At the RPBE//r2SCAN+rVV10 level, the reaction As4(g) → As4* (adsorption of a growth species) on clean (110) surface of InSb (1.80 nm² cell) (remark: not checked against measurements) shows a ΔE_ads (negative when energetically favorable) of 0.11 eV.
According to r2SCAN+rVV10 on rescaled rev-vdW-DF2 geometries, atomic F on the Si/Ti-terminated C54-TiSi2(131) surface (axes a < b < c, 1.4 F atoms/nm², most stable site) (remark: the same calculation in rev-vdW-DF2 missed its lab check on pure metals) has an adsorption energy of F referenced to gaseous HF minus ½ H₂, negative if exothermic of -2.14 eV.
At the HSE06-D3(BJ) on r2SCAN+rVV10 geometries level, one CO molecule on a suspended h-BN monolayer with an H-passivated 13-atom hole (three rings sharing one B), one H on each of its 9 rim atoms (remark: r2SCAN+rVV10 missed its lab check on the few such cases measured) shows a physisorption binding energy Eb (negative for a bound state) of -0.150 eV.
According to BEEF-vdW on rescaled rev-vdW-DF2 geometries, atomic S on the N-terminated ε-TaN(10-11) surface (1.2 S atoms/nm², most stable site) (remark: the same calculation in rev-vdW-DF2 missed its lab check on pure metals) has a formation energy of adsorbed S from H₂S(g) with H₂(g) as by-product (negative means exothermic) of -2.94 eV.
According to r2SCAN+rVV10, the reaction InCH3(g) → InCH3* (adsorption of a growth species) on clean GaAs(110) (1.35 nm² cell) (remark: not checked against measurements) has a ΔE_ads (negative when energetically favorable) of -1.94 eV.
According to HSE06-D3(BJ) on r2SCAN+rVV10 geometries, one Ar atom on free-standing graphene with a divacancy whose 4 rim atoms each carry one H (remark: r2SCAN+rVV10 missed its lab check on the few such cases measured) has a physisorption binding energy Eb (negative for a bound state) of -0.120 eV.
At the RPBE on rescaled rev-vdW-DF2 geometries level, the sulfur atom adsorbed on the (0001) surface of titanium (1.9 S atoms/nm², most stable site) (remark: the same calculation in rev-vdW-DF2 missed its lab check on pure metals; magnetic, but relaxed without spin) shows a formation energy of adsorbed S from H₂S(g) with H₂(g) as by-product (negative means exothermic) of -2.98 eV.
At the rev-vdW-DF2 level, the boron atom adsorbed on the (110) surface of niobium (1.6 B atoms/nm², most stable site) (remark: this method missed its lab check on pure metals) shows an energy of adsorption per boron atom from BH₃ gas with 3/2 H₂ gas given off (negative for an exothermic process) of -0.83 eV.